Computed values

Crystal	Case	Method	Remark	r(Rh···C) of the scissile bond in the transition structure [Å]	ν$_{imag}$ of the transition state (magnitude, slab frozen) [1/cm]	net QTAIM charge on the adsorbate in the transition state [e]	ΔZPE‡ (forward) [eV]
formation of RhO* and chd* from RhO(chd)* on the Rh(211) facet	chd: 1,3-cyclohexadiene	rev-vdW-DF2	the barrier may be too low, as DFT didn't follow the whole path	2.40	69	-0.42	0.00